With DFT-HSE06, we obtain for Sr4Ca2SnGeSe8 [C2/m] a computed lowest direct bandgap of 2.338 eV. With DD-RSH-CAM, we obtain for orthorhombic zinc silicon nitride [Pna2_1] (+5.4% shear strain between [100] and [010]) a computed lowest direct bandgap of 5.711 eV and a median ħω of optical transitions of 11.34 eV.